Simulation summary

## gaseous HfCl2(NH2), name: amidodichlorohafnium
ωB97X-D3(BJ) results
Hirshfeld charge on the Hf atom: 0.58 e
Hirshfeld charge on each Cl atom: -0.22 e
Hirshfeld charge on the amido ligand: -0.13 e
Hirshfeld spin population on the Hf atom: 0.95
Hirshfeld spin population on each Cl atom: 0.02
Hirshfeld spin population on the amido ligand: 0.01

## anatase TiO2, (100) film at +1% biaxial strain, space group Imma
LDA results
remark: not checked against measurements
calculated band gap: 2.1 eV

## c-silicon, fluorine interstitial adjacent to a substitutional carbon impurity, charge 0, spin 1/2, about Cs symmetry, nucleus: C with 4 Si at 1.95 to 2.01 Å, part of the defect, 1.95 Å from the atom with the most spin
r2SCAN on HSE06 geometries results
remark: this charge is never the stable one; probably depends on the cell's size
net spin on the atom (in its Voronoi cell): 0.033 electrons

## zinc-blende indium phosphide, nickel interstitial, charge-neutral
HSE results
distance from Ni to P (the 3 nearest P): 2.36 Å
distance from Ni to In (the 3 nearest In): 2.63 Å

## aqueous hydrolysis of the Si-N bond of Si(NH₂)₂F-NHSiH₃ (Si3N4 cluster model) assisted by F⁻, microsolvated by 3 extra waters, 1 mol/L etchant, associative route
PBE0-D3(BJ)/SMD//B3LYP-D4 results
remark: this method missed its lab check; probably overstates the barrier, as another protonated group would leave first; ωB97M-V's Si-N barriers are far below those from measured etch rates
Gibbs energy barrier at 25 °C (largest rise from the reactants or any minimum reached first): 63.6 kJ/mol
log10 of the Eyring rate per bond in s⁻¹ (25 °C, 1 mol/L of etchant): 1.7

## interstitial H near the interface of GeO2 on Ge(001), 6.3 Å into the Ge from interface 1, bonded to 2 Ge at charge +1, bonded to 1 Ge at charge -1
HISS results
remark: one site in one model; a metastable level in HSE06; the same calculation in HSE06 missed its lab check
transition level above valence band of Ge (+1/0): 0.84 eV

## bare Mo(110), trimethylaluminium adsorbed, 1.12 nm² cell, gas at 10 Pa
transition-state theory on r2SCAN+rVV10 results
remark: a lower, reacted state exists
log10 of the equilibrium fractional coverage by the intact molecule, ignoring reactions (250 °C): 0.0

## ZrO₂:Co (Pca2₁, 6.25% cation-site substitution, 3.12% of O sites vacant for charge balance), cell and ions relaxed to zero stress, single Zr₃₀Co₂O₆₂ SQS cell
r²SCAN results
mean static permittivity (at fixed strain): 25.6
static permittivity along the long axis a (at fixed strain): 21.5
static permittivity along b (at fixed strain): 26.7
static permittivity along the polar axis c (at fixed strain): 28.5

## gas-phase reaction Bi(NEt2)3 → BiH(NEt2)2 + EtN=CHMe
PBE0-D3(BJ) results
remark: not checked against measurements
activation enthalpy at 298 K (one step): 205.7 kJ/mol
activation entropy at 298 K and 1 bar (one step): -5 J/(mol K)

## a Si dangling bond (backed by three O) near the interface of SiO2 on Si0.75Ge0.25(110) strained to Si, 4.3 Å into the amorphous SiO2 from interface 2, total charge 0, reaction: Si• + HF → Si-F + H
r2SCAN+rVV10 results
remark: one path at one site in one model; not checked against measurements
energy of the initial state relative to the neutral dangling bond alone and HF in the gas: -0.25 eV
energy of the transition state relative to the neutral dangling bond alone and HF in the gas: 0.47 eV
energy of the final state relative to the neutral dangling bond alone and HF in the gas: -1.21 eV
reaction energy from separated reactants to separated products: -1.10 eV

## amorphous In-Zn oxide (In:Zn = 1:3), O atom (bonded to 2 In and 2 Zn; 3.10 Å from the defect) at an O vacancy holding one H (charge -1; as H on metal; the missing O was bonded to 1 In and 3 Zn; nearest metals Zn at 2.0 Å, Zn at 2.1 Å, Zn at 2.4 Å, In at 2.5 Å and Zn at 3.1 Å)
LAK on r2SCAN geometries results
remark: such values missed their lab check; a learned potential made the glass; it may ionize in a larger cell; metals trap two of the electrons, and in HSE06 such forms are almost never as stable as charge +1; includes a lasting rearrangement of the glass
quadrupole coupling C_Q of ¹⁷O: 2.91 MHz

## gas-phase reaction Fe(acnac)3 → Fe(acnac)2 + acnac, acnac: 4-methylamino-3-penten-2-onato
a collision-limit estimate on ωB97M(2)//PBE0-D3(BJ) results
remark: not checked against measurements; the functionals disagree widely; far from the other functionals; a ground state's spin is unsure
log10 of an upper bound on the high-pressure rate constant in s⁻¹ (200 °C): -4.8
log10 of an upper bound on the high-pressure rate constant in s⁻¹ (300 °C): 0.2
log10 of an upper bound on the high-pressure rate constant in s⁻¹ (400 °C): 3.6

## bare Cu(111), C atom (in C5H5Mg; bonded to H, 2 C and Mg; one of 5 alike) of reacted MgCp2 (split into C5H5Mg (on Cu) and C5H5 (on Cu)), coverage 1.14 per nm²
RPBE ΔSCF on r2SCAN+rVV10 geometries results
remark: its lab check passed, but had no case like this; other products may be lower; a charge-transfer final state, so the main line may lie higher
core-level C 1s binding energy (from the Fermi level, calibrated to one measured line): 284.55 eV

## ferroelectric orthorhombic hafnium oxide, silver interstitial migration, path: the lowest for long-range travel along one line, charge 0
r²SCAN results
remark: not checked against measurements
migration barrier: 1.15 eV

## wurtzite AlN in P63mc, Nb on Al's site, with the pure elements as reservoirs
r2SCAN with HSE06 band edges results
remark: not checked against measurements
formation energy with Fermi level in mid gap: 3.10 eV
most stable charge with Fermi level in mid gap: 2 e

## Ni₂Al₃ in P3̄m1, F substituting for Al in an off-center position, Al sublattice, 2d sites
RPBE + defect scattering theory results
remark: not checked against measurements
residual resistivity in the dilute limit (averaged over directions): 26.5 μΩ cm per at.%

## pristine ruthenium (0001) substrate, Al atom (bonded to O and 2 C, and to 3 Ru of the surface) of intact adsorbed AlMe2(OiPr), coverage 0.99 × 10¹⁴ cm⁻²
r2SCAN ΔSCF on r2SCAN+rVV10 geometries results
remark: not checked against measurements; at best metastable, as a reacted form is lower
core-level Al 2p3/2 binding-energy shift (relative to Al bonded to O and 2 C in gaseous AlMe2(OiPr), after adding the adsorbate-free surface's work function): -1.54 eV
initial-state part of the Al 2p3/2 shift (relative to Al bonded to O and 2 C in gaseous AlMe2(OiPr), after adding the adsorbate-free surface's work function): 1.35 eV
final-state (screening) part of the Al 2p3/2 shift (relative to Al bonded to O and 2 C in gaseous AlMe2(OiPr), after adding the adsorbate-free surface's work function): -2.89 eV

## self-trapped holes (a peroxide at charge +2) in amorphous In-Ga-Zn oxide (In:Ga:Zn = 1:3:6), on atoms within a few Å of an O site at the top of the valence band, originally bonded to Zn at 1.83 Å, Zn at 1.84 Å, Zn at 1.89 Å, Fermi level at the conduction band minimum, against the perfect film
HSE results
remark: a learned potential made the glass; not checked against measurements, and a related check on crystals missed; one site in one model
formation energy (charge +2): 4.51 eV

## amorphous SiOC (9 at.% C, no H, modeled as Si₄₂C₁₀O₆₄), reaction Si-C + H2 → Si-H + H-C of one molecule with one Si-C bond, for one 2.05 Å bond picked to give a low-energy transition state, where C bonded to 4 Si (at 100°, 101° and 113° to the bond) is displaced from Si bonded to 2 O and 2 C
transition-state theory on r2SCAN+rVV10 results
remark: not checked against measurements; the glass is a bond-switching model; other bonds change too; may be several orders of magnitude too high; no tunnelling or back reaction
log10 of the rate constant in s⁻¹ (once the molecule is beside the bond, 25 °C): -18.6
log10 of the rate per bond in s⁻¹ (in equilibrium with the gas at 1 bar, 25 °C): -19.6

## hafnium silicate in I4₁/amd, hydrogen interstitial adjacent to a hafnium monovacancy, charge -3, atom: O with 1 H at 0.98 Å, 1 Si at 1.64 Å and 1 Hf at 2.25 Å, 1.0 Å from the defect
r²SCAN results
Bader charge of O (ground state): -1.49 e
change in the Bader charge of O (from the perfect crystal): -0.01 e

## dissociative electron attachment to gas-phase SnCl(OH) yielding Sn(OH)⁻ + Cl
B2GP-PLYP-D3(BJ)//ωB97X-D3(BJ) results
remark: not checked against measurements
thermochemical threshold energy at 0 K: 3.34 eV

## interstitial C near SiO₂ on the (0001) and (000-1) faces of 4H-SiC, 0.6 Å into the amorphous SiO2 from interface 2, the C face, (000-1), of 4H-SiC against SiO2, bonded to 1 C + 2 O at charge +2, bonded to 1 C + 1 H + 1 O + 1 Si at charge -2
TASK results
remark: one site in one model; one charge is only metastable; includes a wider rearrangement of the stack; the same calculation in HSE06 missed its lab check
transition level above valence band of 4H-SiC (+1/0): -0.12 eV
transition level above valence band of 4H-SiC (0/-1): 3.40 eV

## alpha-quartz silica, carbon-for-silicon substitution adjacent to a carbon-for-oxygen substitution, charge 0, C1 symmetry, local vibrational mode: the highest of 3, shared by the defect's C and C
HSE06 at r2SCAN's lattice results
remark: its lab check passed, but had no case like this
harmonic wavenumber: 1672 cm-1

## product complex of the gas-phase ligand exchange Al(CH3CH(CH3)O)(CH3)2 + SiH2Cl2 → Al(CH3)2Cl + SiH2ClOCH(CH3)2, spin singlet
PW6B95-D3(BJ)//ωB97X-D3(BJ) results
remark: not checked against measurements
enthalpy at 298 K relative to the separated reactants: -125.2 kJ/mol